Within LDA, Bi5SbTe8S in Cm (remark: doubtful: it includes the strain energy of another functional's geometry) is found to have an alloy formation enthalpy from the Cm parent compounds Bi₅SbTe₉ and Bi₅SbS₉ of 12.57 meV atom⁻¹.